Computed values

r2SCAN+rVV10 predicts that the band of the bend of CH bonded to two C and Ru (mixed with the C-C stretch of CH bonded to two C and Ru; the highest in wavenumber of 5 such; 2 modes per cell) at the reacting site before the step O-Ru(C5H5)* + H2O + H2O → O-Ru(OH)* + CpH + H2O (earlier: RuCp2 binds at O-H and loses Cp as CpH) on hydroxylated α-cristobalite SiO2(101) (single silanols, 4.9 OH/nm²) (1.6 nm² supercell) (remark: not checked against measurements) has a surface-normal component of the infrared intensity per cell of 0.7 km/mol.
rev-vdW-DF2 gives the band of the wag of NH2 bonded to Si (2 modes per cell) at the reacting site after the step N-H* + HfCl4 → N-HfCl3* + HCl on NH2/H-terminated Si(100)-(2×1) (one of each per dimer, all NH2 on the same side of the dimer row) (1.2 nm² supercell) (remark: not checked against measurements; the product may have lower forms) a surface-normal component of the infrared intensity per cell of 38 km/mol.
PBEsol gives the band of the Si-H stretch of SiH2 bonded to N and O (the higher in wavenumber of 2 such; one mode per cell) at the reacting site before the step O-H* + O-SiH2(NEt2)* → (O)2SiH2* + HNEt2 (earlier: SiH2(NEt2)2 binds at O-H and loses NEt2 as HNEt2) on amorphous InGaZnO4 with 6.9 OH per nm² (1.2 nm² cell) (remark: not checked against measurements; one small patch, and a learned potential made the glass; rough, from few k-points) an IR intensity per cell summed over both in-plane directions of 120 km/mol.
rev-vdW-DF2 gives the band of the symmetric N-H stretch of weakly hydrogen-bonded NH2 bonded to Si (2 modes per cell) at the reacting site after the step N-H* + HfBr4 → N-HfBr3* + HBr on β-phase Si3N4 (0001) surface with areal densities of 6.0 NH2/nm² and 6.0 NH/nm² (1.5 nm² supercell) (remark: not checked against measurements; the product may have lower forms) a surface-normal component of the infrared intensity per cell of 28 km/mol.